Computed values

Sr9Bi2Te6 (space group Cmc21)
functional: r2SCAN+rVV10
density: 4.98 g/cm³
energy above competing phases: 45 meV/atom
cohesive energy: 3.93 eV/atom

Bi3Sb2Se2 (space group R-3m, no. 166)
functional: r2SCAN+D4
density: 8.02 g/cm³

SrSn2Se5 (space group Pbam)
functional: r2SCAN+rVV10
density: 5.33 g/cm³
energy above competing phases: 67 meV/atom
cohesive energy: 3.66 eV/atom

Ga2Pd5Sc (space group I4/mmm, no. 139)
functional: DFT-r2SCAN
density: 9.88 g/cm³
energy above competing phases: -9 meV/atom
cohesive energy: 4.55 eV/atom
states at Fermi level: 0.23 per eV per atom

NbTi3N5 (space group Cmcm, no. 63)
functional: DFT-r2SCAN
density: 5.41 g/cm³
cohesive energy: 6.50 eV/atom
states at Fermi level: 0.238 per eV per atom

Zr2LuAs3 (space group Fmmm, no. 69)
functional: DFT-r2SCAN
density: 7.65 g/cm³
energy above competing phases: 46 meV/atom
cohesive energy: 5.46 eV/atom
states at Fermi level: 0.40 per eV per atom

In4Se5S (space group I-4m2)
functional: r2SCAN+rVV10
density: 5.58 g/cm³
energy above competing phases: 3 meV/atom
cohesive energy: 3.41 eV/atom

Hf3Li5N6 (space group P31m, no. 157)
functional: DFT-r2SCAN
density: 7.38 g/cm³
energy above competing phases: 109 meV/atom
cohesive energy: 5.25 eV/atom
states at Fermi level: 0.36 per eV per atom

EuOs2P2 (space group I4/mmm)
functional: DFT-r2SCAN
density: 11.24 g/cm³
energy above competing phases: 7 meV/atom
cohesive energy: 5.81 eV/atom
states at Fermi level: 0.50 per eV per atom

Ag11As (space group C2/m, no. 12), ISPIN = 1
functional: DFT-r2SCAN
density: 9.99 g/cm³
cohesive energy: 2.83 eV/atom
states at Fermi level: 0.252 per eV per atom

ordered MnGe0.5Si0.5 (space group P21, no. 4)
functional: DFT-r2SCAN
density: 6.92 g/cm³
energy above competing phases: 112 meV/atom
cohesive energy: 3.92 eV/atom
states at Fermi level: 0.35 per eV per atom

Zr3YN5 (space group Cm, no. 8)
functional: DFT-r2SCAN
density: 5.73 g/cm³
energy above competing phases: 48 meV/atom
cohesive energy: 6.84 eV/atom

Li3B13N13 (space group Pm)
functional: r2SCAN+rVV10
density: 2.23 g/cm³
energy above competing phases: 25 meV/atom
cohesive energy: 6.40 eV/atom
states at Fermi level: 0.04 per eV per atom

V2CrTe3 (space group P63/mcm, no. 193)
functional: r2SCAN+rVV10
density: 6.54 g/cm³
energy above competing phases: 40 meV/atom
cohesive energy: 4.04 eV/atom
states at Fermi level: 0.19 per eV per atom

Pt2Ru3Ti3 (space group P2/m, no. 10)
functional: DFT-r2SCAN
density: 11.81 g/cm³
energy above competing phases: 126 meV/atom
cohesive energy: 6.22 eV/atom
states at Fermi level: 0.35 per eV per atom

TaInN2 (space group P4/nmm, no. 129)
functional: DFT-r2SCAN
density: 8.80 g/cm³
energy above competing phases: 347 meV/atom
cohesive energy: 5.50 eV/atom
states at Fermi level: 0.25 per eV per atom